DFT results

Task: estimate the r²SCAN result for CmO2(311) (space group #225) (9.7 Å film).
Answer: net magnetic moment μ 2.0 μ_B/atom